Calculated properties

| Crystal | Theory | Remark | Result |
|---|---|---|---|
| Cs (110)/AlB2 (0001) interface | r²SCAN+rVV10 | - | work of separation 1.32 J/m^2; shortest nearest-neighbor distance across the interface 3.06 Å; contact potential V_c -3.90 eV |
| TaNi3 (010)/NbB2 (10-11) interface | r²SCAN+rVV10 | - | work of separation 4.28 J/m^2; shortest nearest-neighbor distance across the interface 1.96 Å; contact potential V_c 0.303 eV |
| Al (100)/Te (10-10) interface | r²SCAN+rVV10 | this method failed a lab check: work of separation | work of separation 1.04 J/m^2 |
| P-3m1 HfS2(0001) on R-3m GaGeTe(0001), fit 2 | r²SCAN+rVV10 | - | work of separation 0.236 J/m^2; shortest nearest-neighbor distance across the interface 3.57 Å; interface dipole barrier 0.581 eV |